formula & space group & theory & Voigt–Reuss–Hill shear modulus [GPa] & VRH-averaged elastic modulus E [GPa] & elastic stiffness c11 [GPa] & elastic stiffness c12 [GPa] & elastic stiffness c13 [GPa] & elastic stiffness c33 [GPa] \\
\hline
PbTi$_2$ & #194 & PBEsol & 52.53 & 136.9 & 195.1 & 109.0 & 45.59 & 251.8 \\